Calculated properties

At the DFT-PBEsol level, NaAgAu2O2 (space group Cmme) (2 + 2 superlattice) shows an average distance from Na to its 2 nearest neighbors of 2.190 Å.